With PBE0-D3(BJ)/SMD//B3LYP-D4 with no outer waters, we obtain for the aqueous conversion of [TiO(C2H4O2)(H2O)4]²⁺ (distorted octahedral, singlet, ligand bound by 1 carboxyl O, protonated at carboxyl O) to [TiO(C2H4O2)(H2O)5]²⁺ (pentagonal bipyramidal, singlet, ligand bound by 1 carboxyl O, protonated at carboxyl O) (balanced by liquid water; ligand, in any protonation state: acetate) (remark: not checked against measurements) a standard Gibbs energy change at 25 °C of 34.5 kJ/mol.
Calculations on the aqueous conversion of [As(C3H2O4)(OH)4]⁻ (trigonal bipyramidal, singlet, ligand bound by 1 carboxyl O) to [As(C3H3O4)(OH)5]⁻ (octahedral, singlet, ligand bound by 1 carboxyl O, protonated at carboxyl O) (balanced by liquid water; ligand, in any protonation state: malonate) with ωB97M-V/SMD//B3LYP-D4 with 12 explicit outer waters and a learned potential's vibrations (remark: not checked against measurements; unsure by about 10 kJ/mol) yield a standard Gibbs energy change at 25 °C of 19.0 kJ/mol.
Calculations on the aqueous conversion of [SnF2(H2O)] (distorted trigonal pyramidal, singlet) to [SnF2(H2O)2] (seesaw, singlet) (reaction balanced with liquid water) with PBE0-D3(BJ)/SMD//B3LYP-D4 with no outer waters (remark: not checked against measurements) yield a standard Gibbs energy change at 25 °C of 4.7 kJ/mol.
With PBE0-D3(BJ)/SMD//B3LYP-D4 with no outer waters, we obtain for the aqueous conversion of [Ce(C2H5O7P2)(OH)(H2O)5]⁻ (square antiprismatic, doublet, ligand bound by 2 phosphoryl O, protonated at alcohol O and phosphoryl O) to [Ce(C2H5O7P2)(OH)(H2O)4]⁻ (capped octahedral, doublet, ligand bound by 2 phosphoryl O, protonated at alcohol O and phosphoryl O) (balanced by liquid water; ligand, in any protonation state: 1-hydroxyethane-1,1-diphosphonate) (remark: not checked against measurements) a standard Gibbs energy change at 25 °C of -0.1 kJ/mol.
With ωB97M-V/SMD//B3LYP-D4 with no outer waters, we obtain for the aqueous conversion of [Ni(NO3)2(H2O)4] (octahedral, triplet, ligand bound by 2 O) to [Ni(NO3)2(H2O)2] (octahedral, triplet, ligand bound by 4 O) (balanced by liquid water; ligand, in any protonation state: nitrate) (remark: not checked against measurements) a standard Gibbs energy change at 25 °C of 12.7 kJ/mol.
With PBE0-D3(BJ)/SMD//B3LYP-D4 with no outer waters, we obtain for the aqueous conversion of [CoCl(H2O)5]²⁺ (octahedral, singlet) to [CoCl(H2O)5]²⁺ (octahedral, quintet) (remark: not checked against measurements) a standard Gibbs energy change at 25 °C of -6.9 kJ/mol.
With ωB97M-V/SMD//B3LYP-D4 with no outer waters, we obtain for the aqueous conversion of [Pb(H3SiO4)(H2O)3]⁺ (distorted seesaw, singlet, ligand bound by 1 O, protonated at O ×3) to [Pb(H3SiO4)(H2O)4]⁺ (square pyramidal, singlet, ligand bound by 1 O, protonated at O ×3) (balanced by liquid water; ligand, in any protonation state: silicate) (remark: not checked against measurements) a standard Gibbs energy change at 25 °C of 9.2 kJ/mol.
Calculations on the aqueous conversion of [Zn(CH4N2S)(H2O)5]²⁺ (octahedral, singlet, ligand bound by 1 S) to [Zn(CH4N2S)(H2O)4]²⁺ (trigonal bipyramidal, singlet, ligand bound by 1 S) (balanced by liquid water; ligand, in any protonation state: thiourea) with ωB97M-V/SMD//B3LYP-D4 with 12 explicit outer waters and a learned potential's vibrations (remark: not checked against measurements; unsure by about 10 kJ/mol) yield a standard Gibbs energy change at 25 °C of 12.0 kJ/mol.
Calculations on the aqueous conversion of [Fe(C3H4N2)(OH)(H2O)4]⁺ (octahedral, quintet, ligand bound by 1 ring N, protonated at ring N) to [Fe(C3H4N2)(OH)(H2O)2]⁺ (tetrahedral, quintet, ligand bound by 1 ring N, protonated at ring N) (balanced by liquid water; ligand, in any protonation state: pyrazole) with PBE0-D3(BJ)/SMD//B3LYP-D4 with no outer waters (remark: not checked against measurements) yield a standard Gibbs energy change at 25 °C of 7.9 kJ/mol.
Calculations on the aqueous conversion of [ZrF3(H2O)5]⁺ (square antiprismatic, singlet) to [ZrF3(H2O)4]⁺ (capped trigonal prismatic, singlet) (reaction balanced with liquid water) with ωB97M-V/SMD//B3LYP-D4 with 12 explicit outer waters and a learned potential's vibrations (remark: not checked against measurements; unsure by about 10 kJ/mol) yield a standard Gibbs energy change at 25 °C of 13.0 kJ/mol.
Calculations on the aqueous conversion of [Al(C6H16NO3)(OH)(H2O)4]³⁺ (octahedral, singlet, ligand bound by 1 alcohol OH, protonated at alcohol O ×2, amine N and coordinated alcohol O) to [Al(C6H15NO3)(H2O)5]³⁺ (octahedral, singlet, ligand bound by 1 alcohol O, protonated at alcohol O ×2 and amine N) (balanced by liquid water; ligand, in any protonation state: triethanolamine) with r²SCAN-D4/SMD//B3LYP-D4 with no outer waters (remark: not checked against measurements) yield a standard Gibbs energy change at 25 °C of 19.2 kJ/mol.
With LC-ωPBE-D3(BJ)/SMD//B3LYP-D4 with no outer waters, we obtain for the aqueous conversion of [Ag(C2H7NO)(H2O)]⁺ (distorted T-shaped, singlet, ligand bound by 1 alcohol OH and 1 amine N, protonated at coordinated alcohol O) to [Ag(C2H7NO)(H2O)2]⁺ (T-shaped, singlet, ligand bound by 1 amine N, protonated at alcohol O) (balanced by liquid water; ligand, in any protonation state: ethanolamine) (remark: not checked against measurements) a standard Gibbs energy change at 25 °C of 11.5 kJ/mol.